Calculated properties

ScGa₃O₆ [R3̄]
functional: DFT (r2SCAN)
formation energy from the elements: -2.38 eV per atom